Computed values

Task: estimate the PBEsol on HSE06 geometries result for interstitial carbon paired with arsenic on the silicon site in 4H-SiC (4H polytype, charge 0, spin 1/2, on the hexagonal site of Si, about Cs symmetry, nucleus: C with 1 C at 1.40 Å and 3 Si at 1.83 to 1.88 Å, 1.4 Å from the atom with the most spin).
Answer: isotropic ¹³C hyperfine coupling constant -3.67 MHz, ¹³C anisotropic hyperfine parameter b (A∥ = a + 2b) 12.1 MHz and Voronoi spin population of the atom 0.129 electrons